DFT results

PBEsol+DMFT gives tetragonal MnCaAs$_{2}$ (space group I4/mmm, no. 139) (pressurized to 1.5 GPa) a maximum long-time d-shell magnetic moment in the paramagnetic phase of 4.143 Bohr magnetons and a largest instantaneous d-shell moment m$_{inst}$ of 4.248 Bohr magnetons.